Simulation summary

Task: estimate the TASK result for an O vacancy close to the o-HfO$_{2}$(100)/a-SiO$_{2}$ heterointerface (depth 0.3 Å into o-HfO$_{2}$ measured from interface 1, 2 Hf + 1 Si coordination) (remark: one site in one model; shallow levels aren't counted).
Answer: stable charge state with the Fermi level at the VBM of orthorhombic HfO$_{2}$ 2 e and most stable charge state for E$_{F}$ at the conduction band minimum of orthorhombic HfO$_{2}$ -2 e